First-principles data

* TaNbW2Co8 (P3m1), -4.5% uniaxial strain along [1-100]: HSE06 computed band gap 0.00 eV
* cubic Laves phase Ni2Gd: PBEsol net spin moment 2.34 Bohr magnetons per atom; vs experiment: saturation moment per atom 2.37 μB (cubic Laves, 4.2 K)
* C16H8N2 (P-1): HSE06+D3(BJ) computed band gap 2.12 eV
* Ga2 Ni2 Pb1 (P63/mmc), at the lattice parameters of Pt2PbGa2: HSE06 electronic density of states near the Fermi level (within about 0.2 eV) 0.382 states/eV per atom
* TaTi (P4/nmm), -1.5% biaxial strain in the (100) plane: r2SCAN volume 17.5 Å³/atom
* Mg7 S2 Se2 Te3 (R3m), under biaxial strain of -0.75% in the (11-20) plane: r2SCAN total energy per atom referenced to zero strain 0.797 meV per atom, mean biaxial stress (tension positive) -0.590 GPa
* Al6 Co2 Cu3 Ni1 (Pm), +4.5% strain applied along the [001] axis: MS-PBEl electronic density of states near the Fermi level (within about 0.4 eV) 0.358 states/eV per atom
* In1 Sb2 Zn2 (I4/mmm): LDA volume 23.3 Å³/atom
* HfMn2Zn3 (P4/mmm): r2SCAN+SOC (remark: not the ground state) electronic density of states near the Fermi level (within about 0.2 eV) 0.531 states/eV per atom, largest atomic spin magnetic moment 3.824 μ_B, maximum absolute local orbital moment 0.007 μ_B
* Al1 Co8 Nb2 Ta1 (R3m), +1% strain applied along the [0001] axis: SCAN (remark: doubtful) net spin moment 0.82 Bohr magnetons per atom
* Ge1 Mo1 Ru1 (P-6m2): r2SCAN B_0 251 GPa
* Be3 Cd2 S3 Se2 (Imm2): r2SCAN theoretical density 4.310 g/cm3, average nearest-neighbor distance 2.254 Å, lattice constant a 3.702 Å, unit-cell edge length b 3.760 Å, unit-cell edge length c 28.01 Å, mean distance d_avg of the 4 nearest atoms from the Be site 2.199 Å
* Ag1 Ba1 P1 Se4 (I-4): MGGAC computed lowest direct bandgap 2.359 eV
* ordered MgS0.2Te0.8 (Imm2): PET-OMat-S+D3(BJ) (machine-learned potential) G_VRH 12.72 GPa, isotropic Young's modulus in the Voigt–Reuss–Hill (VRH) scheme 34.54 GPa, ν_H 0.357, polycrystalline longitudinal elastic wave velocity v_l 3.980 km s⁻¹, isotropic aggregate V_S 1.875 km s⁻¹, θ_D from elastic constants 201.1 K
* C20H12Br2N4O4 (Cc): PBEsol0 computed lowest direct bandgap 3.000 eV
* Co2 Sn5 Y4 (C2/m), under biaxial strain of +1% in the (010) plane: r2SCAN volume 23.5 Å³/atom
* CsTiI3 (P63/mmc): MS-PBEl net spin moment 0.40 Bohr magnetons per atom
* FeCo2Pt5 (Imma): EAM (force field) volume 13.4 Å³/atom
* α-quartz GeO2 (P3121): HSE06 average electron effective mass 0.42 m_0
* Ag1 Au2 Sn1 (R3m), at the lattice parameters of Au2CuSn: BEEF-vdW electronic density of states near the Fermi level (within about 0.2 eV) 0.311 states/eV per atom, average electron speed at the Fermi level 10.23 10⁵ m/s
* Ag1 Au1 K2 S2 (C2/m): r2SCAN hole effective mass (harmonic mean over directions) 0.982 m_0, G_VRH 10.30 GPa, isotropic Young's modulus in the Voigt–Reuss–Hill (VRH) scheme 26.41 GPa, ν_H 0.282, polycrystalline longitudinal elastic wave velocity v_l 2.711 km s⁻¹
* Cu2Sb-type MnAlGe (P4/nmm), (001) in-plane biaxial strain of -2.25%, no out-of-plane cell relaxation: LDA electronic density of states near the Fermi level (within about 0.2 eV) 0.548 states/eV per atom, spin polarisation near the Fermi level -24.16 %, largest atomic spin magnetic moment 2.076 μ_B; vs experiment: unstrained MnAlGe (Cu2Sb type, P4/nmm): ordered moment 1.7 μB (for Mn, M(I) site)
* Cr1 Fe2 Te4 (C2/m): PBEsol volume 19.6 Å³/atom
* C8H6S2 (P21/c), under uniaxial strain of +1.5% in the [001] direction, other dimensions fixed: DD-r2SCANH computed lowest direct bandgap 4.890 eV
* O (I4/mmm): optB88-vdW volume 10.8 Å³/atom
* Cl1 Cr1 Mo1 S4 (P4/nmm): rVV10 volume 24.8 Å³/atom
* Ca3 Cd2 Cu2 P4 (P-3m1), at the lattice parameters of Ca3Cu2Zn2P4: PBEsol G_VRH 53.90 GPa, isotropic Young's modulus in the Voigt–Reuss–Hill (VRH) scheme 136.3 GPa, second-order elastic constant C11 198.1 GPa, second-order elastic constant C12 74.75 GPa, second-order elastic constant C13 58.96 GPa, second-order elastic constant C33 118.6 GPa
* Na2MgSnCl6 (R3): PET-OMat-S (machine-learned potential) second-order elastic constant C44 12.98 GPa, ν_H 0.327, polycrystalline longitudinal elastic wave velocity v_l 4.047 km s⁻¹, isotropic aggregate V_S 2.052 km s⁻¹, θ_D from elastic constants 230.9 K
* ZrAl3-type Pd3In (I4/mmm), +1% biaxial strain in the (001) plane, other dimensions held: LDA (remark: doubtful: the average over energy may be far from the value at the Fermi level itself, and can even change the other way) electronic density of states near the Fermi level (within about 0.2 eV) 0.434 states/eV per atom
* SrTiO3 (P4mm): PBEsol lattice constant a 3.894 Å, unit-cell edge length c 3.904 Å, theoretical density 5.147 g/cm3, average nearest-neighbor distance 2.082 Å, shortest Ti–X distance (X any atom) 1.896 Å; vs experiment: SrTiO3 (Pm-3m): density 5.1 g/cm³
* Ga1 Pt2 (P63/mmc), at the lattice parameters of Pt2Al: HSE06 computed band gap 0.00 eV
* S2 Sb2 Se1 (Immm): PBEsol ΔE_f -0.21 eV atom⁻¹